First-principles data

the reaction CH2CHO* + O* → CH2CO* + OH* on Ru(0001) | rev-vdW-DF2 (remark: this method missed its lab check) | reaction barrier referenced to the separately adsorbed reactants: 1.39 eV
elementary step CH3C(O)O* + O* → CH2C(O)O* + OH* on Mo(321) | optB88-vdW//rev-vdW-DF2 (remark: the same calculation in rev-vdW-DF2 missed its lab check) | reaction barrier referenced to the separately adsorbed reactants: 1.27 eV